Calculated properties

Crystal, Functional, Remark, Result
Re on ZnSe(001), DFT-r2SCAN, -, interface energy per unit area 1.71 J m⁻²
CuZn(110) on ZrO2-ended BaZrO3(001) (cubic perovskite structure), r²SCAN+rVV10, this method failed a lab check: a work of adhesion's change between two substrates, ideal work of separation (W_sep) 0.980 J m⁻²; work of adhesion Wad (at most 2γ_metal) 0.980 J m⁻²; wetting angle 113 deg
Pna21 CdP2(110) on Pca21 ZrO2(210), r²SCAN+rVV10 with HSE06 band edges, -, band offset VBM(CdP2) − VBM(ZrO2) 3.11 eV; band offset CBM(CdP2) − CBM(ZrO2) -0.269 eV
orthorhombic Au2O3 (010) with a fcc Au (111) overlayer, r²SCAN+rVV10, -, smallest cross-interface atomic separation 2.13 Å; interface dipole -1.23 eV
W (110)–AlF3 (01−12) interface, r²SCAN+rVV10, -, interface spacing 2.08 Å
W0.75Mo0.25Te2/MoSi2N4 vdW heterojunction, r²SCAN+rVV10 with HSE06 band edges, -, band offset CBM(Mo0.25W0.75Te2) − CBM(MoSi2N4) 0.0453 eV
P-6m2 WC(10-10) on Fm-3m TaN(100), r²SCAN+rVV10, -, separation work 4.44 J m⁻²; smallest cross-interface atomic separation 2.00 Å; interfacial contact potential 2.57 eV
"Fm-3m TiN(100) on Pm-3m BaZrO3(100), fit 2", r²SCAN+rVV10, this method failed a lab check: work of separation, separation work 0.912 J m⁻²
cubic GaAs (111)B with an orthorhombic ThSe2 (001) overlayer, r²SCAN+rVV10, -, separation work 0.846 J m⁻²; smallest cross-interface atomic separation 2.33 Å; interface dipole -0.297 eV
pyrite-type RuSe2 (100) with an orthorhombic MoO3 (100) overlayer, r²SCAN+rVV10, -, separation work 0.472 J m⁻²; smallest cross-interface atomic separation 2.11 Å; interface dipole 1.96 eV
Bi(0001) on CaF2(111) (fluorite structure), r²SCAN+rVV10 with HSE06 band edges, -, n-SBH 3.90 eV
Pnma LaYO3(100) on Fd-3m ZnGa2O4(110), r²SCAN+rVV10 with HSE06 band edges, -, band offset VBM(LaYO3) − VBM(ZnGa2O4) -0.0534 eV; band offset CBM(LaYO3) − CBM(ZnGa2O4) 1.88 eV